{"compound": "YSc6GaN8", "space_group": "C2/m", "method": "PET-OMat-S (machine-learned potential)", "ΔHf [eV atom⁻¹]": -1.7}
{"compound": "AlB2N3", "space_group": "P3m1, trigonal", "method": "PET-MAD-S 1.6 (machine-learned potential)", "remark": "doubtful: it includes the strain energy of another functional's geometry", "ΔHf [eV atom⁻¹]": -0.8}
{"compound": "AlBNP", "space_group": "Cm", "method": "DFT-PBEsol", "ΔHf [eV atom⁻¹]": -0.4}
{"compound": "NbMo2ReS8", "space_group": "P-6m2, hexagonal", "method": "DFT-PBEsol", "remark": "doubtful: it includes the strain energy of another functional's geometry", "ΔHf [eV atom⁻¹]": -0.9}